DFT results

* tetragonal InScN2 [P4/mmm]: mBJ (remark: doubtful) hole effective mass m_h* harmonically averaged over directions 0.583 mₑ
* open-framework Si (Si24) [Cmcm], -3.6% uniaxial strain along [010]: GGA-PBE hole effective mass m_h* harmonically averaged over directions 0.291 mₑ, E_strained − E_unstrained 15.89 meV per atom, uniaxial stress (tension positive) -6.348 GPa; vs observed: unstrained Si (diamond, Fd-3m): hole mass = 0.5 m_e (298 K)
* Ba2SrZr2Nb2O12 [R-3m]: GGA-PBEsol hole effective mass m_h* harmonically averaged over directions 1.332 mₑ
* PbFCl-type SrFBr, applied [001]–[110] shear of +1.8%: PBE+D3+SOC hole effective mass m_h* harmonically averaged over directions 1.118 mₑ
* orthorhombic Ta2LiKO6 [Pmm2]: LDA (remark: doubtful) hole effective mass m_h* harmonically averaged over directions 1.635 mₑ
* monoclinic GeSi2O6 [C2]: GLLB-SC (remark: doubtful) hole effective mass m_h* harmonically averaged over directions 4.076 mₑ
* cubic SnZn6O8 [Fm-3m]: r²SCAN hole effective mass m_h* harmonically averaged over directions 0.845 mₑ, Voigt–Reuss–Hill shear modulus 63.45 GPa, polycrystalline Young's modulus (Hill) 168.0 GPa, stiffness matrix element C11 214.6 GPa, stiffness matrix element C12 131.0 GPa
* 2H-carborundum [P63mc], (10-10)-plane biaxial strain: +1.6%, cell clamped out of plane: revTPSS hole effective mass m_h* harmonically averaged over directions 0.649 mₑ; vs observed: unstrained SiC (phase not stated): hole mass = 1 m_e (mean value)
* monoclinic Ti3SrBa2O9 [Pm], +1.6% (001) biaxial strain: LDA (remark: doubtful) hole effective mass m_h* harmonically averaged over directions 1.232 mₑ
* monoclinic GeSiO4 [C2], uniaxial strain ∥ [001]: -1%: LDA (remark: doubtful) hole effective mass m_h* harmonically averaged over directions 4.237 mₑ
* cubic AgRb2SbCl6 [Fm-3m], (111)-plane biaxial strain: +2.4%, cell clamped out of plane: LDA hole effective mass m_h* harmonically averaged over directions 0.343 mₑ, E_strained − E_unstrained 6.854 meV per atom, average in-plane stress (tensile positive) 1.702 GPa
* monoclinic SnGe4Si7 [Cm]: GGA-PBE (remark: doubtful: the gap is so narrow that the bands may be inverted) hole effective mass m_h* harmonically averaged over directions 0.144 mₑ
* tetragonal CdMg4O5 [I4/mmm], using the Mg4ZnO5 cell parameters: PW91 hole effective mass m_h* harmonically averaged over directions 0.604 mₑ
* tetragonal GeZnO2 [P4mm]: rev-vdW-DF2 (remark: doubtful) hole effective mass m_h* harmonically averaged over directions 0.882 mₑ
* orthorhombic lanthanum indium oxide [Pnma], uniaxial strain ∥ [010]: +1.5%: GGA-PBE hole effective mass m_h* harmonically averaged over directions 1.096 mₑ, E_strained − E_unstrained 1.020 meV per atom, uniaxial stress (tension positive) 1.618 GPa
* monoclinic SnPb5S4Se2 [C2/m], uniaxial strain ∥ [010]: +1.5%: GGA-PBE (remark: doubtful: the gap is so narrow that the bands may be inverted) hole effective mass m_h* harmonically averaged over directions 0.126 mₑ